Q: What does HSE06+BSE give for bromellite (BeO) (+1.2% uniaxial strain along [1-100])?
A: The Eb (lowest direct exciton) is 0.656 eV, the lowest optically allowed excitonic transition energy is 8.774 eV and the refractive index at 589 nm including excitonic effects is 1.792.
When unstrained BeO (hexagonal, P63mc) is measured, the refractive index is 1.72 (at 589 nm). When unstrained BeO (wurtzite, P63mc) is measured, the exciton binding energy is 175 meV.